Computed values

We ran r2SCAN on Zn2PtPd8 (C2/m, monoclinic) and found that its principal EFG component V_zz at the Pt site is -2.35 ×10²¹ V/m² and its (V_xx − V_yy)/V_zz at the Pt site is 0.35.
We ran r2SCAN on Sr3Ir4Si4 (I-43m) and found that its principal EFG component V_zz at the Ir site is -5.51 ×10²¹ V/m² and its (V_xx − V_yy)/V_zz at the Ir site is 0.00.
We ran r2SCAN+rVV10 on HgCs2SiTe4 (I-42m, tetragonal) and found that its principal EFG component V_zz at the Hg site is -10.1 ×10²¹ V/m² and its (V_xx − V_yy)/V_zz at the Hg site is 0.00.
When Rh4Ir2Pt3 (C2/m) is calculated with r2SCAN, the principal EFG component V_zz at the Ir site is -1.70 ×10²¹ V/m², the (V_xx − V_yy)/V_zz at the Ir site is 0.49, the magnitude of C_Q(Ir) is 33.6 MHz and the highest nuclear quadrupole resonance frequency of iridium is 17.5 MHz.